Calculations on Ta₂Se (P4/nmm, tetragonal) with rev-vdW-DF2 yield a DOS within ~0.2 eV of E_F of 0.683 states/eV per atom. Calculations on LaZn₅P (P4/mmm, tetragonal) with r2SCAN yield a DOS within ~0.2 eV of E_F of 0.560 states/eV per atom. Calculations on ordered W₀.₅Mo₀.₅ (C2/m, monoclinic) (at the lattice parameters of TaMo) with TASK yield a DOS within ~0.2 eV of E_F of 0.463 states/eV per atom. Calculations on Mg₂Ti₄CN (P3̄m1, trigonal) with optB86b-vdW yield a DOS within ~0.2 eV of E_F of 0.718 states/eV per atom. With WC, we obtain for NbRhPtZn (I4̄m2, tetragonal) a DOS within ~0.2 eV of E_F of 0.442 states/eV per atom and an average electron speed at the Fermi level of 3.219 10⁵ m/s. Calculations on SnTe2 (Pnnm) with HSE06 yield a DOS within ~0.2 eV of E_F of 0.142 states/eV per atom. With r2SCAN+rVV10, we obtain for PtNiGe (P4/nmm, tetragonal) a DOS within ~0.2 eV of E_F of 0.141 states/eV per atom. With revTPSS, we obtain for K₂ScRuO₆ (Amm2, orthorhombic) a DOS within ~0.2 eV of E_F of 0.397 states/eV per atom, a spin polarization P close to the Fermi level of -41.98 % and a maximum spin magnetic moment on a single atom of 0.526 Bohr magnetons. With PBEsol, we obtain for LaAg₂Al₂ (I4/mmm, tetragonal) a DOS within ~0.2 eV of E_F of 0.640 states/eV per atom. With optB86b-vdW, we obtain for δ-AuSn a DOS within ~0.2 eV of E_F of 0.332 states/eV per atom and an average electron speed at the Fermi level of 11.39 10⁵ m/s. With r2SCAN+rVV10, we obtain for copper germanium sulfide (Imm2, orthorhombic) (ε = +2.4% along [001], all other strain components zero) a DOS within ~0.2 eV of E_F of 0.061 states/eV per atom, an E_strain of 3.605 meV per atom and a uniaxial stress σ (positive in tension) of 2.630 GPa. With rev-vdW-DF2, we obtain for NiAlGe (F4̄3m, cubic) (+1.6% [110] uniaxial strain) a DOS within ~0.2 eV of E_F of 0.357 states/eV per atom, an average electron speed at the Fermi level of 8.584 10⁵ m/s, an E_strain of 1.579 meV per atom and a uniaxial stress σ (positive in tension) of 2.155 GPa. Calculations on AgCuSi (P-6m2) with LDA yield a DOS within ~0.2 eV of E_F of 0.293 states/eV per atom and an average electron speed at the Fermi level of 8.102 10⁵ m/s. Calculations on TaVCN (Imm2, orthorhombic) with HSE06 yield a DOS within ~0.2 eV of E_F of 0.541 states/eV per atom and an average electron speed at the Fermi level of 2.829 10⁵ m/s. With rMS-RPBEl, we obtain for Ti₃NbMoSi₃ (P4mm, tetragonal) a DOS within ~0.2 eV of E_F of 0.754 states/eV per atom. With r2SCAN, we obtain for LiRu₂Si (Fm3̄m, cubic) a DOS within ~0.2 eV of E_F of 0.940 states/eV per atom and an average electron speed at the Fermi level of 5.389 10⁵ m/s.